ωB97X-D3(BJ) run on entrance-channel complex of the gas-phase PtHF5 + AlH3 → PtH2F4 + AlH2F exchange reaction, spin multiplicity 3 finished: length of the Pt–F bond that is cleaved in the reaction = 2.21 Å, Pt-F Mayer bond order (bond broken by the reaction) = 0.15, length of the Al–H bond that is cleaved in the reaction = 1.67 Å, Al-H Mayer bond order (bond broken by the reaction) = 0.70, Pt–H distance (bond formed in the reaction) = 3.94 Å, Pt-H Mayer bond order (bond formed by the reaction) = 0.00
ωB97X-D3(BJ) run on ligand-exchange pathway from PtHF5 + BH3 to PtH2F4 + BH2F in the gas phase (remark: a species has a lower, rearranged form) finished: Pt–F interatomic distance for the bond that reacts in the first reactant = 1.86 Å, MBO of the reacting Pt–F bond in reactant 1 = 0.86, Pt partial charge in the first reactant (Hirshfeld scheme) = 0.90 e